Computed values

GGA-PBEsol gives LaNi2AsN (Cmcm, No. 63) a N(E) within ~0.2 eV of EF of 0.698 states/eV per atom.
GGA-PBEsol gives ordered Ga2S2Se0.5Te0.5 (C2/m, No. 12) a N(E) within ~0.2 eV of EF of 0.425 states/eV per atom.
r2SCAN meta-GGA predicts that ordered Nb0.75Ta0.25Mo (P4/mmm, No. 123) has a N(E) within ~0.2 eV of EF of 0.624 states/eV per atom, a VRH shear modulus G of 77.39 GPa, a VRH-averaged elastic modulus E of 208.6 GPa, an elastic stiffness c11 of 397.5 GPa, an elastic stiffness c12 of 145.5 GPa and an elastic stiffness c13 of 143.8 GPa.
GGA-PBEsol gives V2Cu3 (I4/mmm) (remark: doubtful: the average over energy may be far from the value at the Fermi level itself, and can even change the other way) a N(E) within ~0.2 eV of EF of 0.959 states/eV per atom.
GGA-PBEsol predicts that BeAg2SnSe4 (I-42m, No. 121) (ε_biax = -1% in the (001) plane) has a N(E) within ~0.2 eV of EF of 0.093 states/eV per atom, a strain energy per atom of 0.911 meV per atom and an average in-plane stress (σxx + σyy)/2 (tensile > 0) of -0.617 GPa.
r²SCAN+rVV10 gives Ta2Co7 (C2/m, No. 12) a N(E) within ~0.2 eV of EF of 0.954 states/eV per atom, a near-EF spin polarization of -42.65 % and a largest atomic spin magnetic moment of 1.726 μ_B.
r2SCAN meta-GGA gives Y4PdPtAl2 (Pmm2) a N(E) within ~0.2 eV of EF of 0.907 states/eV per atom.
HSE06 hybrid DFT gives ordered CdCuP0.5As0.5 (P-6m2, No. 187) (at the lattice parameters of Ca2Cu2PAs) a N(E) within ~0.2 eV of EF of 0.220 states/eV per atom.
OFR2 gives WSi (P213, No. 198) a N(E) within ~0.2 eV of EF of 0.569 states/eV per atom.
GGA-PBEsol gives TaCo3Si5 (Imm2, No. 44) a N(E) within ~0.2 eV of EF of 0.404 states/eV per atom.
GGA-PBEsol gives V5Si (Cmmm) (+2% biaxial strain in the (001) plane) a N(E) within ~0.2 eV of EF of 0.959 states/eV per atom, a strain energy per atom of 8.652 meV per atom and an average in-plane stress (σxx + σyy)/2 (tensile > 0) of 5.698 GPa.
WC predicts that B1 InN (ε_biax = -0.8% in the (001) plane) has a N(E) within ~0.2 eV of EF of 0.033 states/eV per atom, a strain energy per atom of 1.566 meV per atom and an average in-plane stress (σxx + σyy)/2 (tensile > 0) of -2.621 GPa.
DFT-LDA predicts that Pd2AuBi4 (R-3m) (at 3 GPa) has a N(E) within ~0.2 eV of EF of 0.389 states/eV per atom.
HSE06 hybrid DFT gives FeRh3 (P63/mmc, No. 194) (remark: not the ground state) a N(E) within ~0.2 eV of EF of 0.513 states/eV per atom, a near-EF spin polarization of -16.63 % and a largest atomic spin magnetic moment of 3.746 μ_B.
optB86b-vdW predicts that PtCoO2 (R-3m) has a N(E) within ~0.2 eV of EF of 0.205 states/eV per atom and a Fermi-surface average of vF of 5.626 10⁵ m/s.
GGA-PBEsol gives FeCo2Ga4 (I4/mmm, No. 139) (remark: doubtful) a N(E) within ~0.2 eV of EF of 0.576 states/eV per atom.
HSE06 hybrid DFT predicts that Nb2MnIr2NiAl2 (P-4m2, No. 115) has a N(E) within ~0.2 eV of EF of 0.396 states/eV per atom.
mBEEF gives CsTaCl3 (P63/mmc, No. 194) (remark: doubtful: the k-mesh, or the interpolation on it, may be too coarse) a N(E) within ~0.2 eV of EF of 0.342 states/eV per atom.
r2SCAN meta-GGA predicts that RuNi3Co2 (P3m1, No. 156) has a N(E) within ~0.2 eV of EF of 1.168 states/eV per atom, a near-EF spin polarization of -45.11 % and a largest atomic spin magnetic moment of 1.924 μ_B.
GGA-PBEsol gives SrPdNiBiSb (P4/nmm, No. 129) a N(E) within ~0.2 eV of EF of 0.526 states/eV per atom.
HSE06 hybrid DFT predicts that Ti4TaC5 (I4/m) has a N(E) within ~0.2 eV of EF of 0.153 states/eV per atom, a VRH shear modulus G of 223.6 GPa, a VRH-averaged elastic modulus E of 534.8 GPa, an elastic stiffness c11 of 594.1 GPa, an elastic stiffness c12 of 141.7 GPa and an elastic stiffness c13 of 141.5 GPa.
r2SCAN meta-GGA gives PtAgF6 (R-3, No. 148) (uniaxial strain ∥ [1-100]: +3%, transverse dimensions constant) a N(E) within ~0.2 eV of EF of 1.024 states/eV per atom, a strain energy per atom of 0.649 meV per atom and an axial stress under uniaxial loading (tensile positive) of 1.171 GPa.
PBEsol+SOC gives NbC (P-6m2, No. 187) (-1.6% strain applied along the [0001] axis) a N(E) within ~0.2 eV of EF of 0.836 states/eV per atom and a Fermi-surface average of vF of 3.537 10⁵ m/s.
GGA-PBEsol gives ordered ScHf0.5Ti0.5RuCo (P4mm, No. 99) a N(E) within ~0.2 eV of EF of 0.407 states/eV per atom and a largest atomic spin magnetic moment of 0.000 μ_B.
GGA-PBEsol predicts that TaTiNb5Pd (Immm, No. 71) has a N(E) within ~0.2 eV of EF of 1.254 states/eV per atom.
GGA-PBEsol predicts that ordered Hf0.5Ti0.5MoSi2 (Pmm2, No. 25) (pressurized to 6 GPa) has a N(E) within ~0.2 eV of EF of 0.415 states/eV per atom.
WC gives SrPtCuZn (R3m, No. 160) a N(E) within ~0.2 eV of EF of 0.362 states/eV per atom and a Fermi-surface average of vF of 6.190 10⁵ m/s.
GGA-PBEsol predicts that La2Au4AgSn3 (P-4m2, No. 115) has a N(E) within ~0.2 eV of EF of 0.524 states/eV per atom.
N12 predicts that Ni3Sb4 (C2/m) has a N(E) within ~0.2 eV of EF of 0.466 states/eV per atom.
rMS-RPBEl predicts that TaMo2 (Fd-3m) (on the lattice of TaCr2) has a N(E) within ~0.2 eV of EF of 1.145 states/eV per atom.
GGA-PBEsol gives PdNi2B (Cmcm, No. 63) (ε_biax = +1% in the (001) plane) a N(E) within ~0.2 eV of EF of 0.646 states/eV per atom, a strain energy per atom of 1.428 meV per atom and an average in-plane stress (σxx + σyy)/2 (tensile > 0) of 2.181 GPa.
GGA-PBEsol predicts that Hf3B2 (P4/mbm, No. 127) has a N(E) within ~0.2 eV of EF of 0.885 states/eV per atom.